First-principles data

ZnHg3Se2Te2 (#8), (010) slab, 10.9 Å film
functional: r2SCAN+rVV10
ionization energy: 5.29 eV

SnSi5C6 (#156), P replacing C (site 6 of 6), 5.56% P
functional: WC
remark: doubtful
net spin moment of the cell: 0.250 μB
largest spin moment on one atom: 0.031 μB

PdPtTe4 (#14), (010) slab, 6.8 Å film
functional: PBEsol
ionization energy: 4.89 eV

GeCSi10 (#8)
functional: GFN1-xTB (tight binding)
shear modulus (Hill average): 25.78 GPa
Young's modulus (Hill average): 70.82 GPa
highest zone-centre vibration of the computed cell: 602.7 cm⁻¹
Poisson's ratio (Hill average): 0.374
Vickers hardness (empirical estimate): 3.893 GPa
longitudinal speed of sound in a polycrystal: 7.176 km/s

In5AlPNAs3Sb (#1)
functional: PBEsol
remark: doubtful: it includes the strain energy of another functional's geometry
energy of mixing from AlIn5P2As3Sb and AlIn5N2As3Sb in the P1 structure: 8.980 meV/atom

Co4SiGe3 (#146), Fe replacing Co (next to 6 Co, 6 Ge and 1 Si), under -1% of biaxial strain in the (0001) plane ({111} on the underlying cubic axes), 25% Fe
functional: vdW-DF-C09
calculated gap between filled and empty levels: 0.000 eV

BiScSSeTe, two-dimensional structure
functional: LDA
remark: doubtful
ionization energy: 5.69 eV

CdZnSiS4 (Imma)
functional: PET-MAD-S 1.6+D3(BJ) (machine-learned potential)
bulk modulus: 86 GPa

willemite-II trisilicon tetranitride (#220), Al replacing Si, 1 in 12
functional: PBE
substitution energy: 0.91 eV

Sn2Ge3Si3 (Pm)
functional: r2SCAN
lattice constant a: 6.785 Å
lattice constant b: 4.088 Å
lattice constant c: 7.085 Å

orthorhombic PtSi (Pnma), (100) surface, 11.2 Å film
functional: PW91
remark: doubtful: it includes the strain energy of another functional's geometry
surface energy: 1.39 J/m²

Mo2NbTi (#44), (010) slab, 4.5 Å film
functional: PBEsol
density of states within about 0.2 eV of the Fermi level: 1.379 states/eV per atom

Li2CN2 (I4/mmm), (100) surface, 7.4 Å film
functional: PBE0@PBE
calculated smallest direct gap: 5.303 eV

antifluorite potassium chloroplatinate
functional: BLYP
remark: doubtful: it includes the strain energy of another functional's geometry
formation energy: -1.34 eV per atom
lab value: formation enthalpy = -299.6 kcal/mol

TaNbN2 (P-6m2), (11-20) surface, 4.4 Å film
functional: LDA
density of states within about 0.2 eV of the Fermi level: 0.926 states/eV per atom

FeCo (#166), (10-10) slab, 5.7 Å film
functional: PBEsol
magnetic moment: 2.21 μB per atom